1. Al2MgSiN4 in Pmn2_1: AFQMC on cohesion (against r2SCAN) correction by AFQMC to the cohesive energy 0.03 eV per atom
2. K16LiCaV8Mn6H48 in Fm-3m: r2SCAN+rVV10 net magnetic moment 0.51 μB per atom